[optB88-vdW] TaTiMo2 (space group Cmmm) (remark: doubtful: it includes the strain energy of another functional's geometry): formation energy = -0.09 eV/atom
[DFT-PBEsol] Y3Ru2Ni (space group P4/mmm): formation energy = -0.31 eV/atom
[vdW-DF3-opt1] Ge2S3Se (space group Cm): formation energy = -0.33 eV/atom
[optB88-vdW] V3WAl2C2 (space group P3m1) (remark: doubtful: it includes the strain energy of another functional's geometry): formation energy = -0.45 eV/atom
[hybrid DFT (HSE06)] Si2GeC (space group Cm): formation energy = 0.32 eV/atom
[DFT (r2SCAN)] SiO2 (space group I-42d): formation energy = -3.02 eV/atom; vs measured: SiO2 (alpha quartz, P3121): formation enthalpy -910.7 kJ/mol, or -3.146 eV/atom (single crystal, 298.15 K)
[DFT-PBEsol] Rb2Mg2PSb (space group P4mm): formation energy = -0.59 eV/atom
[vdW-DF2] CuCNS (space group P63mc): formation energy = -0.05 eV/atom
[DFT (r2SCAN)] InMg5 (space group P4/mmm): formation energy = -0.03 eV/atom
[PBEsol+SOC] CuIn2BiSe2 (space group I-4m2) (remark: doubtful: it includes the strain energy of another functional's geometry): formation energy = -0.17 eV/atom
[hybrid DFT (HSE06)] InPbTe (space group R-3m) (remark: doubtful: it includes the strain energy of another functional's geometry): formation energy = -0.16 eV/atom
[DFT-PBEsol] B4PAs2Sb (space group Pmm2): formation energy = 0.01 eV/atom
[DFT (r2SCAN)] CaPtAl (space group P4/nmm): formation energy = -1.03 eV/atom
[SevenNet-l3i5 (machine-learned potential)] Ca4Sc2Ga4O13 (space group I-42m): formation energy = -2.57 eV/atom
[r2SCAN+rVV10] HgZn3Se3Te (space group P3m1): formation energy = -0.57 eV/atom
[DFT (r2SCAN)] Zn6Se5S (space group P31m): formation energy = -0.86 eV/atom
[HSE06+D3(BJ)] Zr3SSe5 (space group P3m1): formation energy = -1.60 eV/atom
[optB88-vdW] PdPtGe2S4Se2 (space group Cm): formation energy = -0.41 eV/atom
[DFT-PBEsol] Sc2Sn2O7 (space group C2/m): formation energy = -2.44 eV/atom
[RPA@r2SCAN] LiFe2IO6 (space group R3): formation energy = -1.23 eV/atom
[optB88-vdW] Na3LiBe2S4 (space group Cm) (remark: doubtful: it includes the strain energy of another functional's geometry): formation energy = -1.30 eV/atom
[DFT (r2SCAN)] Ca2OPo (space group P4/nmm): formation energy = -2.40 eV/atom
[DFT (r2SCAN)] Ca3In6BiSb2 (space group C2/m): formation energy = -0.47 eV/atom
[MACE-MPA-0+D3(BJ) (machine-learned potential)] Bi2OSe2 (space group C2/m): formation energy = -0.76 eV/atom
[r2SCAN+D3(BJ)] Cd6SeTe5 (space group R3) (remark: doubtful: it includes the strain energy of another functional's geometry): formation energy = -0.55 eV/atom
[DFT (r2SCAN)] Ti4NbS5Se5 (space group P3m1) (remark: doubtful: it includes the strain energy of another functional's geometry): formation energy = -1.34 eV/atom
[hybrid DFT (HSE06)] CaSnSb2O8 (space group Cmmm): formation energy = -1.74 eV/atom
[hybrid DFT (HSE06)] ZrIrRhIn (space group I-4m2): formation energy = -0.93 eV/atom
[rVV10] NaAlP2Se4S2 (space group P1): formation energy = -0.55 eV/atom
[DFT (r2SCAN)] MgAgGaSe3 (space group Cm): formation energy = -0.82 eV/atom
[DFT (LDA)] TaAu3 (space group P4/mmm): formation energy = -0.12 eV/atom
[hybrid DFT (HSE06)] Ge2Sn2Si3C (space group Amm2): formation energy = 0.36 eV/atom